Computed values

## La₁₂Co₆In (space group Im3̄)
r²SCAN results
mean Bader basin volume (La): 28.4 Å³
mean Bader basin volume (Co): 22.6 Å³
mean Bader basin volume (In): 46.3 Å³